Simulation summary

1. a-SiCN:H with 39 at.% H (modeled as Si36N22C28H54), reaction Si-CH3 + CH3OH → Si-OCH3 + CH4 of one molecule with one Si-CH3 bond, attack on Si bonded to 2 N and 2 C, cleaving one 1.86 Å bond to C that carries 3 H and 1 Si, at 110°, 111° and 112° to that bond, site chosen for low TS energy: PBE0-D3(BJ) on r2SCAN+rVV10 geometries (remark: the glass is a bond-switching model) calculated zone-center band gap of the bare supercell before adding the molecule 5.39 eV, calculated Γ-point band gap of the supercell in the pre-reaction complex 5.47 eV, calculated electronic gap of the cell at k = 0 in the transition state (TS) 5.37 eV, calculated band gap E_g of the simulation cell (Γ point, product) 5.41 eV
2. gaseous Ta(NtBu)(NEtMe)3⁻, doublet, anion of: (tert-butylimido)tris(ethylmethylamido)tantalum (TBTEMT): ωB97X-D3(BJ) (remark: the ion is at best metastable) ZPVE 12.381 eV
3. amorphous InGaZnO4 of low density (5.53 g/cm³), O atom (of a hydroxyl; neighbours Ga at 1.87 Å (which has 3 O), In at 2.18 Å (5 O); H at 0.984 Å; 0.98 Å from the defect) at an O vacancy holding two H (charge +2; as one H on metal and a hydroxyl; the missing O was bonded to 3 In and 1 Ga; nearest metals Ga at 1.9 Å, In at 2.3 Å, In at 2.4 Å, In at 2.6 Å and In at 3.5 Å): HSE06 ΔSCF on r2SCAN geometries (remark: a learned potential made the glass; includes a lasting rearrangement of the glass; without the cell's charged background, about 0.2 eV higher per unit of positive charge) O 1s core-level binding energy shift relative to the O average in the defect-free film 1.42 eV
4. Si4O5N2 (amorphous), one N2 molecule, solute at rest in its lowest-energy site in one amorphous cell, centred 3.17 Å from the nearest atom of the solute-free host, minimum solute–host separation r(N–O) = 3.05 Å: r2SCAN+rVV10 (remark: a learned potential made the glass) harmonic vibrational frequency of the guest's highest mode with the glass atoms frozen 2490 cm^-1, 2nd highest harmonic normal-mode frequency of the gas species with the glass network fixed 120 cm^-1, 3rd highest harmonic eigenfrequency of the guest with the glass immobilised 110 cm^-1, ω_harm of the guest (4th highest mode, fixed host) 90 cm^-1, ω_harm of the guest (5th highest mode, fixed host) 80 cm^-1, ω_harm of the guest (6th highest mode, fixed host) 50 cm^-1
5. amorphous SiO2 slab bearing 4.1 OH per square nanometer of surface, band of the symmetric Si-O stretch of OH bonded to Si (mixed with the motion of the slab's own bonds; one mode per cell) at the reacting site after the step O-H* + SiMe3Cl → O-SiMe3* + HCl, supercell cross-section 1.5 nm²: DFT-PBEsol (remark: one small patch, and a learned potential made the glass; the product may have lower forms) mean internuclear distance r of the bonds taking part in the stretch 1.635 Å
6. CHCHCHCHCH(ads) → CHCHCHCH(ads) + CH(ads) on mixed-terminated (N/Ti) TiN(100): harmonic transition-state theory on r2SCAN+rVV10//rev-vdW-DF2 (remark: the same calculation in rev-vdW-DF2 missed its lab check on barriers) lg(k_fwd/s⁻¹) at 200 °C -4.1, lg(k_fwd/s⁻¹) at 300 °C -1.1, lg(k_fwd/s⁻¹) at 400 °C 1.0, base-10 logarithm of the per-site reverse rate constant in s⁻¹ at 300 °C and unit coverages 7.8
7. scandium-doped wurtzite GaN (33.3% of cation sites), zero stress, one Ga32Sc16N48 special quasirandom structure (SQS), single-domain: DFT (LDA) (remark: not checked against measurements) C11 289 GPa, C12 148 GPa, C13 130 GPa, C33 232 GPa, C44 76 GPa
8. gas-phase reaction InMe2(NHMe) → InMe2 + NHMe: a collision-limit estimate on r2SCAN-D4//PBE0-D3(BJ) (remark: not checked against measurements) upper bound on log10(k∞/s⁻¹) at 200 °C -10.0, upper bound on log10(k∞/s⁻¹) at 300 °C -5.0, upper bound on log10(k∞/s⁻¹) at 400 °C -1.4
9. CNH adsorbed on Si-terminated IrSi(011) (axes b < a < c): RPBE//rev-vdW-DF2 (remark: the same calculation in rev-vdW-DF2 missed its lab check) formation energy E_f with respect to gaseous CH4, NH3 and H2 2.26 eV
10. LuAl3 (No. 221), v_Al: PBEsol + defect scattering theory (remark: not checked against measurements) residual resistivity per atomic percent in the dilute limit 11.0 μΩ cm per at.%
11. surface obtained from bare a-HfO2 by exchanging 2.5 O per nm² for 2 Br apiece, removal of one surface atom as HfBr4(g), 1.20 nm^2 surface supercell: rev-vdW-DF2//r2SCAN+rVV10 (remark: not checked against measurements; a rebuilt layer, which a real surface needn't reach; an upper bound; one patch of a glass that a learned potential made) removal energy at the easiest site found, with any ligands taken from the surface 5.43 eV
12. the gas-phase dissociative electron attachment e⁻ + GaCpCl2 → GaCl2⁻ + Cp: r2SCAN-D4//ωB97X-D3(BJ) (remark: not checked against measurements) minimum energy thermochemically required for the reaction at 0 K -0.44 eV
13. BH2F/Rh(111): RPBE//rev-vdW-DF2 (remark: the same calculation in rev-vdW-DF2 missed its lab check; some starts fell apart, so it may be short-lived) adsorption energy, with more negative values meaning stronger binding 0.03 eV, formation energy E_f with respect to gaseous BH3, HF and H2 -1.29 eV
14. scandium-doped wurtzite GaN (16.7% of cation sites), (0001) film biaxially strained by 0%, one Ga40Sc8N48 SQS, P reversal in 48 f.u., lowest path found, path unconstrained: DFT-r2SCAN (remark: not checked against measurements) ΔE_sw (switching barrier) 98.9 meV per formula unit
15. chlorine-on-oxygen substitutional defect in amorphous indium-gallium-zinc oxide (In:Ga:Zn molar ratio of 5:1:6), O site originally coordinated by Ga (1.82 Å) and two In (2.13, 2.19 Å), E_F at the CBM, referenced to ½Cl2 and ½O2: DFT-HSE06 (remark: a learned potential made the glass; not checked against measurements; one site in one model) formation energy of the defect in the +1 charge state 1.39 eV
16. gaseous CoCl2(py), name: dichloro(pyridine)cobalt: ωB97M-V without VV10//ωB97X-D3(BJ) (remark: not checked against measurements) average static electronic dipole polarizability 17.7 Å3
17. the gas-phase reaction [Sn(OH)4]2 → 2 Sn(OH)4: PBE0-D3(BJ) (remark: not checked against measurements) enthalpy of dissociation at 298 K 117.8 kJ mol⁻¹, entropy of reaction at 298 K and 1 bar 211 J/(mol K)
18. anatase TiO2:Er,F (1 Er replacing Ti, 1 F replacing O, 8-formula-unit cell), most stable configuration found, fully relaxed cell, Cm symmetry, parent anatase axes a ≤ b: DFT (LDA) (remark: not checked against measurements; functionals disagree on whether it's polar; the cell is polar, so this may be a frozen ferroelectric's response; includes local shifts around the defects) formal-charge ionic polarization 5.4 μC/cm²
19. [Co(C2H5O7P2)(H2O)4]⁻(aq), octahedral, quartet, ligand bound by 2 phosphoryl O, protonated at alcohol O and phosphoryl O; ligand, in any protonation state: 1-hydroxyethane-1,1-diphosphonate: ωB97M-V/SMD//B3LYP-D4 with no outer waters HOMO energy -9.268 eV, LUMO eigenvalue (state may have diffuse character) 0.642 eV, ΔG_solv (implicit solvent) -451.7 kJ mol⁻¹, dipole moment relative to the centre of mass 21.91 D
20. 2H-MoS2 (No. 194), Ni_Mo: r2SCAN+rVV10 Bader charge on Ni for defect charge state q = +1 0.58 e
21. surface step CH2C(CH2)CHO* + O* → CH2C(CH2)CO* + OH* on the (10-11) face of ruthenium: RPBE//rev-vdW-DF2 (remark: not checked against measurements) reaction energy for separately adsorbed reactants and products 0.45 eV
22. the reaction Al(CH3)3Cl* → Al(CH3)2Cl* + CH3* on Al-terminated RuAl(100): harmonic transition-state theory on optB88-vdW//rev-vdW-DF2 (remark: the same calculation in rev-vdW-DF2 missed its lab check on barriers; an adsorbate has partly split; only an estimate, as no saddle converged) lg(k_fwd/s⁻¹) at 200 °C 9.4, lg(k_fwd/s⁻¹) at 300 °C 10.1, lg(k_fwd/s⁻¹) at 400 °C 10.5
23. O-site N in amorphous Ga-Zn mixed oxide ([Ga]:[Zn] = 1:2), O site, d(Ga–O) = 1.86, 1.87 Å and d(Zn–O) = 2.00 Å in the defect-free cell: DD-PBE0 (remark: a learned potential made the glass; not checked against measurements, and a related check on crystals missed; one site in one model) trap depth E_c − E_t (+/-) 1.71 eV, trap level E_t − E_v (+/-) 2.31 eV
24. Pca2₁ ZrO2 with 6.25% Ce on the cation sites, (001) film biaxially strained by -2%, one Zr30Ce2O64 SQS, P reversal in 32 f.u., lowest path found, path unconstrained: DFT-PBEsol (remark: not checked against measurements) ΔE_sw (switching barrier) 27.3 meV per formula unit